First-principles data

DFT-LDA run on PbSi2CGe2 in P3m1 (remark: doubtful: it includes the strain energy of another functional's geometry) finished: E_form = 0.27 eV atom⁻¹
DFT (PBEsol) run on CrZr2Ta3N6 in P3m1 finished: E_form = -1.14 eV atom⁻¹
PBE+U run on Rb3KCr2F12 in P-4m2 finished: E_form = -2.98 eV atom⁻¹
r2SCAN meta-GGA run on TiSi2O6 in C222 (remark: doubtful: it includes the strain energy of another functional's geometry) finished: E_form = -3.08 eV atom⁻¹
PET-MAD-S 1.6+D3(BJ) (machine-learned potential) run on spinel cadmium aluminum sulfide finished: E_form = -1.23 eV atom⁻¹
SevenNet-l3i5 (machine-learned potential) run on Sn2GeSi5 in Pm finished: E_form = 0.13 eV atom⁻¹
DFT (PBE) run on VMgPCl in P4/mmm finished: E_form = -0.47 eV atom⁻¹
PBE+D3(BJ) run on Al2Tl2SSe3 in P3m1 finished: E_form = -0.41 eV atom⁻¹
DFT (PBEsol) run on TaNb3P4 in Pmm2 finished: E_form = -1.09 eV atom⁻¹
PBE+D3 run on Al3AsSb2 in Imm2 (remark: doubtful: it includes the strain energy of another functional's geometry) finished: E_form = -0.25 eV atom⁻¹
DFT (PBEsol) run on Al6VY in Cmcm, Amm2 order with 100% unlike pairs finished: E_form = -0.22 eV atom⁻¹
DFT-LDA run on BiSbSe2Te in R3m finished: E_form = -0.23 eV atom⁻¹
PBE+U run on Sn3Gd3Ho2 in P63/mcm finished: E_form = -0.71 eV atom⁻¹
DFT (PBE) run on Rh2NiCuF12 in P-1 finished: E_form = -1.56 eV atom⁻¹
revPBE run on AlTiLu2O6 in I4/m (remark: doubtful: it includes the strain energy of another functional's geometry) finished: E_form = -2.92 eV atom⁻¹
DFT (PBE) run on In3GaAs2Sb2 in R3m finished: E_form = -0.17 eV atom⁻¹
DFT (PBE) run on V3Ga3N8 in P-6 finished: E_form = -0.47 eV atom⁻¹
DFT-LDA run on GaAuS2 in P3m1 (remark: doubtful: it includes the strain energy of another functional's geometry) finished: E_form = -0.28 eV atom⁻¹
MS2 run on SnMgS2 in P4mm (remark: doubtful: it includes the strain energy of another functional's geometry) finished: E_form = -0.74 eV atom⁻¹
PET-MAD-S 1.6 (machine-learned potential) run on Cd3PSb in Pmm2 finished: E_form = -0.03 eV atom⁻¹
DFT (PBEsol) run on SrMgVO4 in I4mm (remark: doubtful: it includes the strain energy of another functional's geometry) finished: E_form = -2.57 eV atom⁻¹
r2SCAN meta-GGA run on Sn4ZnMgO10 in Amm2 finished: E_form = -1.94 eV atom⁻¹
LAK run on ZnMgSe2 in R3m finished: E_form = -1.16 eV atom⁻¹
rSCAN run on SnSi3O8 in C2 (remark: doubtful: it includes the strain energy of another functional's geometry) finished: E_form = -2.65 eV atom⁻¹
r2SCAN meta-GGA run on Fe2HgS4 in Fd-3m (remark: doubtful: it includes the strain energy of another functional's geometry) finished: E_form = -0.26 eV atom⁻¹
vdW-DF-C09 run on SnZrCa2O6 in Fm-3m (remark: doubtful: it includes the strain energy of another functional's geometry) finished: E_form = -2.89 eV atom⁻¹
SCAN run on Hf7CN6 in R-3m (remark: doubtful: it includes the strain energy of another functional's geometry) finished: E_form = -1.86 eV atom⁻¹
rSCAN run on Nb3TaAs2Sb2 in Pmm2 (remark: doubtful: it includes the strain energy of another functional's geometry) finished: E_form = -0.43 eV atom⁻¹
DFT (PBEsol) run on SiGe3 in P-4m2 finished: E_form = 0.01 eV atom⁻¹
PBE+U run on Co2K14O9 in P-3 finished: E_form = -1.29 eV atom⁻¹
MACE-MPA-0 (machine-learned potential) run on GeCdSeTe in P-6m2 (remark: doubtful: it includes the strain energy of another functional's geometry) finished: E_form = -0.15 eV atom⁻¹
optB88-vdW run on Co3Ir3MoNb in Pm (remark: doubtful: it includes the strain energy of another functional's geometry) finished: E_form = -0.32 eV atom⁻¹